Computed values

Na2CdGe2S6 (space group Cc)
functional: DFT (r2SCAN)
elastic constant C<sub>44</sub>: 16.2 GPa
elastic constant C<sub>55</sub>: 9.8 GPa
elastic constant C<sub>66</sub>: 14.4 GPa
elastic constant C<sub>15</sub>: 0.3 GPa
elastic constant C<sub>25</sub>: 3.0 GPa
elastic constant C<sub>35</sub>: 1.4 GPa

WCrCoIr (space group Pmmm, No. 47)
functional: DFT (r2SCAN)
worst-axis ρ<sub>0λ</sub>: 8.86 ×10⁻¹⁶ Ω m²
spin polarization of the current: -26 %